Simulation summary

According to PBEsol, C substituting for Si at the coincidence interface of C54 TiSi2(001) with Si-terminated 3C-SiC(111) (one solute atom per 0.59 nm², matched at 3:7 surface cells, rotated by 10.7°, SiC strained by 1.6% and 1%, with a the shortest axis and c the longest) (remark: not checked against measurements; an idealized interface, with no sites tried inside the SiC; the solute relaxes over 1 Å off that site) has a minimum segregation energy over all sites, relative to a substitutional site in bulk TiSi2 (negative if bound) of -2.34 eV.

At the scalar-relativistic r2SCAN level, a single gas-phase pair of neutral O and La atoms (lowest state found, E(AB) − E(A) − E(B)) (remark: not checked against measurements) shows an interaction potential at an internuclear distance of 0.6 Å of 490.1 eV and an interaction potential at an internuclear distance of 0.7 Å of 297.7 eV.

At the rev-vdW-DF2 level, Ni–ligand bond scission in Ni(CH3C(O)CHC(CH2)O)(acac)* yielding Ni(acac)* + CH3C(O)CHC(CH2)O* on Ni(111) (acac: acetylacetonate) shows a Ni-O bond length in the transition state (breaking bond) of 2.53 Å, a magnitude of the imaginary vibrational wavenumber at the saddle point, slab kept rigid of 47 1/cm, a q_ads(TS), net Bader charge of -0.99 e and a ZPE correction to Ea,fwd of -0.03 eV.

At the r2SCAN level, substitutional Ir on the Hf site in monoclinic HfO2 (defect charge of -1) (remark: such values missed their lab check, which had only other elements; the frozen core may make Hf's shifts 10 to 20% too large) shows a Hf 4f BE(defective) − BE(pristine), initial state only, single atom, higher-valued of 2 kinds of site at 3.8 Å from the defect centre of -0.31 eV.

At the r2SCAN+rVV10 level, a vacuum-separated Hf0.5Zr0.5O2 (100) slab containing 6 cation planes and constructed from the nonpolar orthorhombic structure (space group Pbcn) (indices in the a, b, c = 4.9, 5.7, 5.2 Å setting, Hf/Zr alternating plane by plane, after adsorption of 2 H2O per side per 30 Å² cell) (remark: not checked against measurements) shows a layer-averaged bond length for cation layer 1 (layer 1 outermost, both faces averaged) of 2.082 Å, a layer-averaged bond length for cation layer 2 (layer 1 outermost, both faces averaged) of 2.087 Å and a layer-averaged bond length for cation layer 3 (layer 1 outermost, both faces averaged) of 2.088 Å.

According to ωB97M-V/C-PCM//B3LYP-D4, the aqueous reaction with reactants NH3 and Si(OH)2(SiH3)2 and products Si(OH)2(NH2)(SiH3) and SiH4 (undissociated solutes at 1 mol L⁻¹ in pure water, no explicit solvent molecules) (remark: checked against only a few measurements) has a reaction Gibbs energy ΔrG at 25 °C of -81.0 kJ mol⁻¹.

At the PBEsol level, cation–anion codoped Pca2₁ HfO2 (La on 6.25% of cation sites, F on 3.12% of anion sites) (fully relaxed, single Hf30La2O62F2 SQS) shows an average clamped static dielectric constant of 23.0, an εaa(0) at fixed strain, a being the long axis of 20.2, a static dielectric tensor component ε22 at constant strain of 25.2 and a static relative permittivity εr along the polar c-axis at constant strain of 23.7.

According to r2SCAN, an O atom (bonded to 2 Ga and 2 Zn; to 2 Ga and 1 Zn without the defect; 3.80 Å from the defect) at interstitial H (charge +1; as a hydroxyl; nearest metals Zn at 2.3 Å, Zn at 2.6 Å, Zn at 2.6 Å, Zn at 2.7 Å and Ga at 2.8 Å) in amorphous InGaZnO4 (remark: not checked against measurements; a learned potential made the glass; without the cell's charged background, about 0.2 eV higher per unit of positive charge; with the core hole its sign may differ) has an initial-state ΔBE(O 1s) vs. the O mean in the defect-free film of 0.93 eV and an initial-state O 1s core-level binding energy shift relative to the same atom in the defect-free structure of 0.72 eV.

At the B2GP-PLYP-D3(BJ)//ωB97X-D3(BJ) level, CaF → Ca + F (gas phase) (remark: not checked against measurements) shows a BDE(0 K) of 5.40 eV.

According to r2SCAN+rVV10, the reaction SiCl2(g) → SiCl2* (addition to dangling bonds; the Si atom bridges the two sites) at two neighbouring rebonded atoms at a step's foot (bare Si and bare Si) on Si(001)-(2×1):H surface with SB steps of the rebonded type, bare only at the reaction site (periodic surface cell, 4.73 nm²) (remark: this method missed its lab check on barriers; no saddle was found; the barrier from the intact adsorbed state is unknown) has an activation barrier relative to the start of the reaction pathway of 0.00 eV.

According to CCSD(T)//ωB97X-D3(BJ), FeH2(CO)⁻ formation through loss of neutral CO in DEA to gaseous FeH2(CO)2 (remark: not checked against measurements; some of this molecule's thresholds have a large triples correction; spin-contaminated) has a thermodynamic threshold (T = 0 K) of -0.37 eV.

According to r2SCAN+rVV10, monoclinic (P21/c) ZrO2 with In on 3.12% of the cation sites and Ta on 3.12% of the cation sites (stress-free, one quasi-random Zr30InTaO64 cell) has an effective coordination number of indium of 6.6, an average bond distance of In to its bonded neighbors of 2.196 Å, an effective coordination number of zirconium of 6.7, an average bond distance of Zr to its bonded neighbors of 2.141 Å, an effective coordination number of tantalum of 6.6 and an average bond distance of Ta to its bonded neighbors of 2.045 Å.

At the ωB97M-V/SMD//B3LYP-D4 with no outer waters level, the aqueous conversion of [Ce(H2PO4)(OH)(H2O)6]²⁺ (dodecahedral, singlet, ligand bound by 1 phosphoryl O, protonated at phosphoryl O ×2) to [Ce(H2PO4)(OH)(H2O)7]²⁺ (tricapped trigonal prismatic, singlet, ligand bound by 1 phosphoryl O, protonated at phosphoryl O ×2) (balanced by liquid water; ligand, in any protonation state: phosphate) (remark: not checked against measurements) shows a Gibbs energy change under standard-state conditions at 25 °C of 10.9 kJ mol⁻¹.

According to r2SCAN+rVV10, one Ir atom on a free-standing h-BN sheet, one layer thick, with a 21.8° grain boundary built from 5-7 dislocation cores with N-N bonds (deposited from above, final relaxed position) (remark: this method missed its lab check) has an atom height above the monolayer mid-plane of 2.00 Å.

At the ωB97M-V//r2SCAN+rVV10 level, SiMe3(NMe2) adsorbed on bare bixbyite In2O3(111) (intact molecule, surface coverage 0.56 nm^-2) (remark: not checked against measurements) shows an adsorption energy, negative when adsorption is favourable of -1.50 eV.

According to r2SCAN+rVV10, a surface Mo atom (bonded to H and 10 Mo, and to 2 C and Ru of the adsorbate; 0.3 Å above the adsorbate-free surface's top heavy atom) beside intact adsorbed RuCpEt(CO)2 on clean Mo(110) (0.89 nm⁻² coverage) has an interatomic distance between bonded Mo and H atoms of 1.93 Å, a minimum Mo–Mo bond length of 2.65 Å, a longest Mo–Mo bond length of 3.30 Å, a shortest Mo–C bond length to the adsorbate of 2.38 Å, a d_max(Mo–C) to the adsorbate of 2.47 Å and a bond length between surface Mo and adsorbate Ru of 2.73 Å.

According to PBEsol ΔSCF on r2SCAN geometries, substitutional B on the Si site paired with substitutional P on the Si site in beta-Si3N4 (charge 0, atom: N with 1 P at 1.63 Å, 1 Si at 1.76 Å and 1 B at 1.77 Å, 1.6 Å from the defect) (remark: such values missed their lab check) has a nitrogen 1s core-electron binding energy minus its value at the same site in the defect-free lattice of 0.29 eV and a N 1s binding energy minus its site-averaged value in the defect-free lattice of 0.39 eV.

At the rev-vdW-DF2 level, hexagonal Al3Hf5 [P63/mcm] (remark: has imaginary modes) shows a heat of formation at 298 K from harmonic phonons of -0.283 eV/atom.

According to PBEsol on rescaled r2SCAN geometries, a free-standing [110] NW (diameter 0.8 nm) of cubic W [Im-3m] (periodic cell containing 14 atoms) (remark: functionals differ widely on its moments) has a largest local magnetic moment on any atom of 0.00 Bohr magnetons.

According to DLPNO-CCSD(T)/CBS//B3LYP-D4 plus ωB97M-V/SMD solvation, water-induced Si–F scission in Si(OH)3-F under aqueous conditions (alternative associative route rather than the lowest found, in neat water with 3 additional explicit waters) (remark: this method missed its lab check) has a Δ‡G at 25 °C (greatest increase from the reactants or any preceding local minimum) of 90.0 kJ mol⁻¹.

At the HSE06 on r2SCAN geometries level, a Ga atom (neighbours O at 1.75, 1.83 and 1.83 Å; nearest metal Zn at 2.66 Å; 2.08 Å from the defect) at an O vacancy holding one H (charge 0; as H on metal; the missing O was bonded to 2 Ga and 2 Zn; nearest metals Zn at 1.9 Å, Ga at 2.1 Å, Ga at 2.1 Å, Zn at 2.3 Å and Zn at 3.2 Å) in amorphous ternary oxide containing gallium and zinc in a mole ratio of 1 to 1 (remark: a learned potential made the glass; this form is never the stable one in HSE06) shows a s contribution to the local spin moment in the PAW sphere of 0.026 electrons, a p-projected spin density integrated over the atomic PAW sphere of 0.074 electrons and a d-orbital spin population in the atom's PAW sphere of 0.021 electrons.

At the r2SCAN with HSE06 band edges level, substitutional Cu on the Y site in bixbyite Y2O3 (site 8a, first coordination shell 6 × O, average site–O distance 2.28 Å) (remark: less sure for a partly filled d or f shell; the host's gap may be too narrow; this method missed its lab check) shows a transition level ε(+1/0) measured from the VBM of 0.92 eV, a transition level ε(+1/0) measured down from the CBM of 4.74 eV, a transition level ε(0/-1) measured from the VBM of 2.17 eV, a transition level ε(0/-1) measured down from the CBM of 3.48 eV, a transition level ε(-1/-2) measured from the VBM of 3.33 eV and a transition level ε(-1/-2) measured down from the CBM of 2.32 eV.

At the r2SCAN level, an O atom (neighbours Ga at 1.86 Å (which has 4 O), In at 2.11 Å (5 O), In at 2.22 Å (5 O); 3.56 Å from the defect) at an O vacancy holding one H (charge -1; as H on metal; the missing O was bonded to 4 In; nearest metals In at 1.9 Å, In at 2.0 Å, In at 2.3 Å, In at 2.3 Å and Ga at 3.5 Å) in a-In–Ga–Zn–O with cation ratio In:Ga:Zn = 3:1:2 (remark: not checked against measurements; a learned potential made the glass; metals trap two of the electrons, and in HSE06 such forms are almost never as stable as charge +1; without the cell's charged background, about 0.2 eV higher per unit of positive charge; with the core hole its sign may differ) shows an initial-state ΔBE(O 1s) vs. the O mean in the defect-free film of -0.10 eV and an initial-state O 1s core-level binding energy shift relative to the same atom in the defect-free structure of -0.56 eV.

At the HSE06 level, interstitial H in amorphous In-Ga-Zn oxide (In:Ga:Zn = 1:3:6) (mean over 14 sites with 2 Zn around the site, Fermi level at the conduction band minimum, against ½H2) (remark: a learned potential made the glass; not checked against measurements) shows an E_f (q = -1, hydride only at q = -1) of 0.71 eV.

According to r2SCAN+rVV10, one He atom on free-standing pristine monolayer 1H-WSe2 (in its well within the opening) has a computed occupied–unoccupied gap at the Brillouin-zone centre (81-atom periodic sheet) of 0.92 eV.

At the r2SCAN+rVV10 level, dual cation-doped m-Hf0.5Zr0.5O2 (P21/c) with La on 3.12% and Y on 3.12% of cation sites and charge-compensating vacancies on 1.56% of O sites (fully relaxed, single Hf15Zr15LaYO63 SQS) (remark: not checked against measurements) shows a minimum pseudocubic lattice parameter of 5.130 Å, an intermediate pseudocubic lattice constant of 5.230 Å and a length of the longest pseudocubic cell edge of 5.295 Å.

At the r2SCAN on HSE06 geometries level, As on Si's site next to B on Si's site in alpha-quartz SiO2 [P3221] (charge +1, spin 1/2, about C1 symmetry, nucleus: O with 1 B at 1.49 Å and 1 Si at 1.70 Å, with the most spin) (remark: HSE06, which gave the structure, may spread the hole too far) shows a nuclear quadrupole coupling constant of ¹⁷O of 8.03 MHz and a spin-up minus spin-down electron count in the atom's Voronoi cell of 0.502 electrons.

At the DD-r2SCAN level, Cu at a substitutional site in cubic C [Fd-3m] (most stable geometry for each charge state) shows a P_min (q = -1, EF at VBM), lowest principal value of the elastic dipole tensor Pij (P > 0 for expansion) of 21.7 eV, a middle eigenvalue of the elastic dipole tensor, charge state -1, EF at the valence band maximum (positive for lattice expansion) of 22.1 eV and a maximum eigenvalue of the elastic dipole tensor Pij for q = -1 and EF = E_VBM (positive = expansive) of 37.3 eV.

According to ωB97M-V//ωB97X-D3(BJ), gaseous Zn(NHtBu)⁺ (singlet, cation of: (tert-butylamido)zinc) (remark: the ion is at best metastable) has a singlet–triplet splitting ΔEST (triplet minus singlet, no ZPE) of 0.23 eV.

At the r2SCAN+rVV10 level, the (21-30) 180° domain wall in wurtzite LiI (IDB* wall with one kink per 2.5 unit cells, moving by kink propagation) (remark: not checked against measurements; small changes of the gap are unreliable) shows a computed band gap (of a single domain, on the supercell's k-mesh) of 5.0 eV, a computed band gap (with the walls, on the supercell's k-mesh) of 5.0 eV, a valence band edge relative to the single-domain value of 0.04 eV and a CBM relative to the single-domain CBM of 0.01 eV.

According to r2SCAN, wurtzite AlN with 50% Sc on the cation sublattice, the Sc atoms occupying only every other basal plane (stress-free Al24Sc24N48 supercell, coherent polarization reversal via the layered hexagonal structure) has a switched charge density along c divided by two (Ps) of 107.9 μC/cm².

At the ωB97M-V/SMD//B3LYP-D4 with no outer waters and a literature proton hydration energy level, the dissociation CH4O3S ⇌ CH3O3S⁻ + H⁺ in water (ligand, in any protonation state: methanesulfonate) (remark: this method missed its lab check; the method's mean absolute error on like measurements is 3.0 log units) shows an acidity constant pK_a at 25 °C of -6.4 and a standard Gibbs free energy of reaction at 25 °C of -36.6 kJ mol⁻¹.